Calculated properties

* CpIr(COD)/O2/NH3 thermal ALD process for Ir on Ir(111), doses: 10 Pa for 2 s then 100 Pa for 10 s then 100 Pa for 10 s, with 5 s purges, cod: 1,5-cyclooctadiene: a mean-field microkinetic model on rev-vdW-DF2 (worse than guessing on published processes) (remark: this model missed its lab check; the model has no sink for the precursor's carbon, so any that stays limits growth; no growth of Ir, with solid C favoured; that may be false, as this functional puts deposition too far uphill) net growth per cycle of iridium at a deposition temperature of 100 °C 0.00 atoms/nm², net growth per cycle of iridium at a deposition temperature of 200 °C 0.00 atoms/nm²